Calculated properties

r2SCAN+rVV10 gives the reaction O-H* + SiCl4 → O-SiCl3* + HCl (first ligand exchange) on hydroxylated wurtzite ZnO(0001) bearing 5.6 bridging OH groups per nm² (simulation box cross-sectional area: 1.08 nm2) (remark: the polar slab has an unscreened field; the saddle covers only part of the step; so low a frequency is only rough) an imaginary wavenumber of the transition state (lower limit) of 143 1/cm.
r2SCAN+rVV10 predicts that the reaction N-SiH2(NEt2)* + NH2 → N-SiH2(NEtCHMe)* + NH3 (hydrogen abstraction by a radical; following N-H* + SiH2(NEt2)2 → N-SiH2(NEt2)* + HNEt2; the grafted Si is bonded to one NH of the surface) on β-Si$_3$N$_4$(0001) with respective NH$_2$ and NH surface densities of 6.0 and 6.0 nm⁻² (simulation box cross-sectional area: 1.50 nm2) (remark: so low a frequency is only rough) has an imaginary wavenumber of the transition state (lower limit) of 178 1/cm.
r2SCAN+rVV10 gives the reaction O-InMe2* + MeNH2 → O-InMe(NHMe)* + CH4 (co-reactant's ligand exchange; following O-H* + InMe3 → O-InMe2* + CH4; the grafted In is bonded to one O and one OH of the surface) on OH-terminated α-cristobalite SiO$_2$(101) with 4.9 OH nm⁻² as single silanols (simulation box cross-sectional area: 1.63 nm2) an imaginary wavenumber of the transition state (lower limit) of 1070 1/cm.